Calculated properties

Compound & System & Method & Remark & Magnitude of the potential step across it [V] & Thickness between the outermost atomic planes [Å] \\
\hline
1L SnGeSeTe (SnS-type, top Ge/Se, bottom Sn/Te) & second-lowest form kept from a search in a 2×2 cell, on the polar form's lattice, space group Cm & r2SCAN+rVV10 & not checked against measurements; only roughly relaxed, and may have returned to the polar or another known form & 0.39 & 2.91 \\